Simulation summary

At the r2SCAN level, double perovskite LiSm₂OsO₆ shows a B/G of 2.07, a speed of longitudinal sound waves of 5.10 km s⁻¹, a transverse wave speed cT of 2.77 km s⁻¹, a Debye velocity of 3.09 km s⁻¹, a Debye temperature θD of 404 K and a theoretical minimum κL of 1.1 W m-1 K-1.